compound; space group; system; method; remark; specific surface energy [J/m^2]
PbCdSn2Te4; C2/m; (010) facet, 8.8 Å film; r2SCAN; -; 0.20
SrCaMgAsSb; Cmc21; (100) facet, 9.0 Å film; HISS; doubtful: it includes the strain energy of another functional's geometry; 0.87
Y2Ag2Sn; P4/mbm; (100) facet, 3.8 Å film; r2SCAN; -; 1.04
Sr2NiCu3Si2; P3m1; (11-20) surface, 8.1 Å film; WC; doubtful: it includes the strain energy of another functional's geometry; 1.37
Hf2IrAl3; P63/mmc; (10-10) facet, 13.5 Å film; PBEsol; -; 1.82
In4GeS3; Pmmn; (100) facet, 13.9 Å film; vdW-DF3-opt2; doubtful: it includes the strain energy of another functional's geometry; 0.37
Ti3IrRh2; P4/mmm; (101) facet, 8.4 Å film; r2SCAN; -; 2.30
YScN2; I41/amd; (001) surface, 7.0 Å film; PBEsol; -; 1.16
Fe2Al; I41/amd; (001) facet, 11.2 Å film; PBEsol; -; 1.92
V5GaAl2; I4/mmm; (100) facet, 9.1 Å film; PET-OMat-S (machine-learned potential); -; 1.89
B19 WIr; Pmma; (110) surface, 5.9 Å film; PET-MAD-S 1.6 (machine-learned potential); -; 3.51
La2Fe2P2N; C2/m; (110) facet, 6.9 Å film; PBEsol; -; 1.53